Simulation summary

With rev-vdW-DF2, we obtain for the dissociation of adsorbed CH3NHCH into adsorbed CH3NHC and H on Cu(111) (remark: this method missed its lab check) an energy barrier for the surface reaction from the adsorbed initial state of 0.75 eV. With DD-PBE0 on HSE06 geometries, we obtain for the V_C-B_C associate in 4H-SiC (4H polytype, charge 0, spin 1/2, on the quasi-cubic site of C and the quasi-cubic site of C, about C1 symmetry, nucleus: C with 4 Si at 1.87 to 1.88 Å, 4.87 Å from the atom with the most spin) an isotropic HFCC for ¹³C of 20.8 MHz, a ¹³C anisotropic hyperfine parameter b (A∥ = a + 2b) of 3.48 MHz and a N↑ − N↓ in the atom's Voronoi cell of 0.037 electrons.